DFT results

- Ni3Cd in I4/mmm: DFT-r2SCAN V/N 13 A^3/atom
- Hg₄CdSe₂Te₃ in R3m: DFT-PBEsol V/N 32 A^3/atom